DFT results

Task: estimate the DFT-PBEsol result for Hf2TiC3 (I4/mmm).
Answer: E_form -0.93 eV per atom